Calculated properties

crystal  space group  system  method  remark  result
TiN  Fm-3m  open step along [11-2] on the N-ended (111) surface, unreconstructed, one layer high, from the vicinal (7 11 9) surface with terraces 13.4 Å wide, second lowest-energy edge termination in PBEsol at midway chemical potentials, whose least coordinated atom is N with 2 neighbours, stoichiometric  GGA-PBEsol  such dipoles came out smaller than the few measured ones  step dipole moment per repeat unit (positive when it reduces the work function) 0.771 D
bare Co(0001)  -  ordered monolayer of the alcohol C12H26O (R-OH → RO* + ½ H2, R = dodecyl), 3.81 molecules per nm², 1 per cell  BEEF-vdW on rev-vdW-DF2 geometries  this kind of calculation missed its lab check; such changes were mostly too negative  work function difference (coated minus uncoated) -1.69 eV
amorphous In-Ga-Zn oxide (In:Ga:Zn = 2:3:1)  -  In atom (neighbours O at 2.06, 2.19, 2.21 and 2.39 Å; H at 1.77 Å; nearest metal Zn at 3.18 Å; 1.72 Å from the defect) at an O vacancy holding one H (charge +1; as H on metal; the missing O was bonded to 1 In, 1 Ga and 1 Zn; nearest metals In at 1.7 Å, Zn at 2.1 Å, Ga at 2.4 Å, In at 3.2 Å and In at 3.4 Å)  HSE06 on r²SCAN geometries  such values missed their lab check, which had only other elements; a learned potential made the glass; includes a lasting rearrangement of the glass  ¹¹⁵In quadrupole coupling C_Q (eQV_zz/h) -387 MHz; electric-field-gradient (EFG) asymmetry η 0.49
non-crystalline Ga-Zn oxide of metal composition Ga:Zn = 1:2  -  O atom (bonded to 1 Ga and 2 Zn; 3.07 Å from the defect) at interstitial H (charge -1; as H on metal; nearest metals Ga at 1.6 Å, Zn at 2.9 Å, Zn at 3.1 Å, Ga at 3.2 Å and Zn at 3.4 Å)  r²SCAN  such values missed their lab check; a learned potential made the glass; usually not the lowest form at this charge  ¹⁷O quadrupolar coupling constant C_Q 4.31 MHz; electric-field-gradient (EFG) asymmetry η 0.54
α-cristobalite SiO2(101) with 4.9 single silanols per nm²  -  band of the symmetric C-H stretch of CH3 bonded to Ga (2 modes per cell) at the reacting site after the step Hf-O-H* + GaMe3 → Hf-O-GaMe2* + CH4 (earlier: HfCl4 binds at O-H and loses Cl as HCl, then H2O replaces the grafted group's Cl with OH, releasing HCl (three times)), 1.6 nm² cell  r²SCAN+rVV10  such values missed their lab check in r2SCAN+rVV10; the product may have lower forms  intensity-weighted centroid of the harmonic frequencies 3020 cm^-1; anharmonic wavenumber estimated from a Morse potential 2892 cm^-1; harmonic frequency with H replaced by D 2166 cm^-1
ordered Hf0.5Zr0.5O2  Pc, No. 7  defect pair of a F substitutional on O and a Sr substitutional on Hf, polar orthorhombic phase, Hf and Zr in alternate (001) planes, charge -1, on the O site with 2 Hf at 2.04 to 2.13 Å and 1 Zr at 2.17 Å, atom: F with 1 Hf at 2.15 Å, 1 Zr at 2.15 Å, 1 Sr at 2.26 Å and 5 O at 2.35 to 2.77 Å, part of the defect  HSE06 ΔSCF on r²SCAN geometries  such values missed their lab check, which had only other elements  ΔEB(F 1s) relative to F_O (q = +1) -0.47 eV
GaAs (gallium arsenide)  -  Pt substitutional on Ga, charge -2, spin 1/2, about Cs symmetry, nucleus: Ga with 4 As at 2.44 to 2.48 Å, 4.02 Å from the atom with the most spin, mean of 2 alike  r²SCAN on HSE06 geometries  -  N↑ − N↓ in the atom's Voronoi cell 0.018 electrons
protolytic elimination of HBr from BBr3 + HN(CH3)2 to form BBr2N(CH3)2 in the gas phase  -  -  transition-state theory with Eckart tunneling on CCSD(T)//ωB97X-D3(BJ)  the same calculation in ωB97M-V missed its lab check on rates; overstated, as the saddle lies below the reactants; its basis overbinds saddles with such heavy atoms, so the barrier is probably too low  base-10 logarithm of the limiting high-pressure rate constant k∞ in cm³ molecule⁻¹ s⁻¹ at 100 °C -11.3; base-10 logarithm of the limiting high-pressure rate constant k∞ in cm³ molecule⁻¹ s⁻¹ at 200 °C -12.0; base-10 logarithm of the limiting high-pressure rate constant k∞ in cm³ molecule⁻¹ s⁻¹ at 300 °C -12.5; base-10 logarithm of the limiting high-pressure rate constant k∞ in cm³ molecule⁻¹ s⁻¹ at 400 °C -12.8